Simulation summary

Nb3Sc2Si4 (Cmcm, No. 63) was studied in r2SCAN, where its magnetic moment equals 0.00 μB per atom.